Computed values

| formula | symmetry | system | functional | remark | result | measured |
|---|---|---|---|---|---|---|
| Pt4PdS8 | R-3m | neutral S vacancy (3-fold site), 26-atom cell | r2SCAN-L | - | mean density of states in a window of roughly ±0.4 eV centred on E_F 0.364 states/eV per atom | - |
| C3Hf4S | R-3m, #166 | neutral Hf vacancy defect (3-fold site), cell size N_atoms = 32 | HISS | - | mean density of states in a window of roughly ±0.4 eV centred on E_F 0.099 states/eV per atom | - |
| SSeTi | Cmc21, #36 | - | vdW-DF-C09 | - | mean density of states in a window of roughly ±0.4 eV centred on E_F 0.344 states/eV per atom | - |
| HfInNTi | P-3m1, #164 | Fe substituting for Ti, 1 of 8 replaced | PBEsol | - | mean density of states in a window of roughly ±0.4 eV centred on E_F 0.432 states/eV per atom; spin polarisation of the electronic states near the Fermi level -2.85 %; total spin magnetic moment of the cell 2.858 Bohr magnetons; largest atomic spin magnetic moment 2.301 Bohr magnetons | - |
| Mo2S8TaW | Imm2, #44 | - | r2SCAN+D3(BJ) | - | mean density of states in a window of roughly ±0.4 eV centred on E_F 0.229 states/eV per atom; TaMoS4–MoWS4 mixing energy (P-6m2 endmembers as reference) -0.265 meV per atom | - |
| BaPt2As2 | I4/mmm | - | BEEF-vdW | - | mean density of states in a window of roughly ±0.4 eV centred on E_F 0.452 states/eV per atom | - |
| Ca2Ga4SnZn3 | P-4m2, #115 | neutral Zn vacancy defect (5-fold site), cell size N_atoms = 30 | r2SCAN | - | mean density of states in a window of roughly ±0.4 eV centred on E_F 0.292 states/eV per atom | - |
| Al6CaPd | P4/mmm, #123 | - | r2SCAN | - | mean density of states in a window of roughly ±0.4 eV centred on E_F 0.267 states/eV per atom | - |
| V2W | P63/mmc, #194 | neutral vanadium vacancy defect (site 2 of 2), cell size N_atoms = 36 | r2SCAN | - | mean density of states in a window of roughly ±0.4 eV centred on E_F 0.767 states/eV per atom | - |
| Rh2Si | Pnma | Sn substituting for Si, 1 in 8 | HSE06 | - | mean density of states in a window of roughly ±0.4 eV centred on E_F 0.475 states/eV per atom | - |
| Al4CuIr3La2 | C222, #21 | - | HISS | - | mean density of states in a window of roughly ±0.4 eV centred on E_F 0.528 states/eV per atom | - |
| Bi2Pt | P-3m1, #164 | - | SCAN | - | mean density of states in a window of roughly ±0.4 eV centred on E_F 0.551 states/eV per atom | - |
| L12 FePd3 | Pm-3m, #221 | - | WC | - | mean density of states in a window of roughly ±0.4 eV centred on E_F 1.020 states/eV per atom; spin polarisation of the electronic states near the Fermi level -51.17 %; largest atomic spin magnetic moment 3.258 Bohr magnetons | ordered moment 2.73 μB (AuCu3 type, for Fe, literature value, atomic order possibly incomplete) |
| L12 Pd3Ti | - | Sc substituting for Ti, dopant: Sc, 11.1% | WC | doubtful: the average over energy may be far from the value at the Fermi level itself, and can even change the other way | mean density of states in a window of roughly ±0.4 eV centred on E_F 0.576 states/eV per atom | - |
| Cu11Sb3 | Pm, #6 | neutral Cu-on-Sb antisite (site 1 of 3), cell size N_atoms = 28 | LDA | - | mean density of states in a window of roughly ±0.4 eV centred on E_F 0.277 states/eV per atom | - |
| Al3Cu4 | R-3, #148 | Zn substituting for Cu (next to 7 Al and 7 Cu), dopant: Zn, 6.25% | HSE06 | - | mean density of states in a window of roughly ±0.4 eV centred on E_F 0.182 states/eV per atom | - |